{"formula": "an extra B atom in amorphous Ta2N", "case": "in one cell, at the highest saddle of the easiest endless path, with nearby atoms N 1.61, Ta 2.30, Ta 2.39, Ta 2.49, Ta 2.67, Ta 2.68 Å away", "xc": "DFT-r2SCAN", "remark": "a learned potential made the glass", "imaginary vibrational frequency of B in the fixed host (lowest of three modes) [cm⁻¹]": 240, "vibrational wavenumber of B in the frozen host (intermediate of three modes) [1/cm]": 432, "B vib. freq. (highest of 3, fixed host) [1/cm]": 569}